formula; space group; system; theory; n(589 nm, HSE06); HSE06 birefringence at 589 nm
VZrCl6; P-31m; wavelength: 589; HSE; 2.00; 0.443
MgNa2Br4; Cmmm; wavelength: 589; HSE; 1.71; 0.016
Ca5B3O9F; Cm; wavelength: 589; HSE; 1.64; 0.041